Computed values

scheelite-type potassium tetraoxotechnetate(VII), at 12 gigapascals by PBE → volume change -24.76 %
SnSr3Se in P3m1 by r2SCAN → electron effective mass 0.23 m_e
TiPBr in P3m1 by PBE+D3(BJ) (remark: without LO-TO splitting) → ω_max(Γ) 390 cm-1
HgF2 (mercury(II) fluoride) in Fm-3m, at 2.5 gigapascals by PBEsol → electron effective mass 0.27 m_e